DFT results

Formula & System & Theory & Remark & q_Zn (IAO, ground state) [e] \\
\hline
a-Al2O3 on a-InGaZn4O7 & Zn atom (bonded to 4 O at 1.88 to 2.13 Å; 0.3 Å into the amorphous InGaZn4O7 from the interface) in a stack & HSE06 & one small model of the interface & 1.51 \\
a-HfO2 on a-InGaZn4O7 & Zn atom (bonded to 5 O at 1.96 to 2.26 Å; 2.2 Å into the amorphous InGaZn4O7 from the interface) in a stack & HSE06 & one small model of the interface & 1.51 \\